## transition state for the gas-phase ligand-exchange reaction MoOCl₃ + Zn(C₂H₅)₂ → MoO(C₂H₅)Cl₂ + Zn(C₂H₅)Cl, doublet-state reaction
ωB97X-D3(BJ) results
interatomic distance R(Mo-Cl) of the cleaving bond: 2.25 Å
Mo–Cl Mayer BO (bond being broken): 1.06
interatomic distance R(Zn-C) of the cleaving bond: 1.97 Å
Zn–C Mayer BO (bond being broken): 0.96
distance between the Mo and C atoms of the bond being made: 3.72 Å
Mayer bond order of the forming Mo-C bond: 0.00

## intermediate of the gas-phase ligand exchange MoCp2Cl2 + SiH3N(CH3)2 → Mo(N(CH3)2)Cp2Cl + SiH3Cl, singlet state, with the old Si-N and the new Mo-N as its only reacting bonds
ωB97X-D3(BJ) results
molybdenum–chlorine distance for the bond that the reaction cleaves: 4.01 Å
bond order (Mayer) of the Mo–Cl bond broken on going from reactants to products: 0.06
silicon–nitrogen distance for the bond that the reaction cleaves: 1.83 Å
bond order (Mayer) of the Si–N bond broken on going from reactants to products: 0.82
Mo-N bond distance (bond that forms during the reaction): 2.39 Å
Mayer bond index of the Mo-N bond that the reaction creates: 0.41

## ligand-exchange pathway from MoOCl₃ + Al(C₂H₅)₃ to MoO(C₂H₅)Cl₂ + Al(C₂H₅)₂Cl in the gas phase
ωB97X-D3(BJ) results
length of the first reactant's molybdenum–chlorine bond undergoing reaction: 2.24 Å
Mayer bond order in reactant 1 of the Mo–Cl bond involved in the reaction: 1.09
Hirshfeld charge of Mo in the first reactant: 0.76 e
separation between the Al and C atoms of the second reactant's reacting bond: 1.96 Å
Mayer bond order (MBO) of the reactive Al–C bond in the second reactant: 1.03
q(Al) (Hirshfeld, second reactant): 0.57 e

## activated complex in the gas-phase protolytic reaction between MoOCl₄ and CH₃SH that yields MoO(CH₃S)Cl₃ and HCl, on the singlet potential energy surface
ωB97X-D3(BJ) results
interatomic distance R(Mo-Cl) of the cleaving bond: 2.76 Å
Mo–Cl Mayer BO (bond being broken): 0.49
interatomic distance R(H-S) of the cleaving bond: 1.60 Å
H–S Mayer BO (bond being broken): 0.47
distance between the Mo and S atoms of the bond being made: 2.51 Å
Mayer bond order of the forming Mo-S bond: 0.80

## the transition state of the gas-phase protolysis Mo(CH3O)Cl3 + CH3OH → Mo(CH3O)2Cl2 + HCl, triplet path
ωB97X-D3(BJ) results
interatomic distance R(Mo-Cl) of the cleaving bond: 2.61 Å
Mo–Cl Mayer BO (bond being broken): 0.50
interatomic distance R(H-O) of the cleaving bond: 1.36 Å
H–O Mayer BO (bond being broken): 0.24
distance between the Mo and O atoms of the bond being made: 1.94 Å
Mayer bond order of the forming Mo-O bond: 0.70

## activated complex in the gas-phase protolytic reaction between Mo(OH)₃Cl₂ and H₂O that yields Mo(OH)₄Cl and HCl, doublet-state reaction
ωB97X-D3(BJ) results
interatomic distance R(Mo-Cl) of the cleaving bond: 3.01 Å
Mo–Cl Mayer BO (bond being broken): 0.32
interatomic distance R(H-O) of the cleaving bond: 1.39 Å
H–O Mayer BO (bond being broken): 0.25
distance between the Mo and O atoms of the bond being made: 1.99 Å
Mayer bond order of the forming Mo-O bond: 0.76

## reactant complex of the gas-phase abstraction MoCp2Cl2 + SiH3 → MoCp2Cl + SiH3Cl, calculated as a doublet
ωB97X-D3(BJ) results
molybdenum–chlorine distance for the bond that the reaction cleaves: 2.44 Å
bond order (Mayer) of the Mo–Cl bond broken on going from reactants to products: 0.89
Si-Cl bond distance (bond that forms during the reaction): 3.17 Å
Mayer bond index of the Si-Cl bond that the reaction creates: 0.08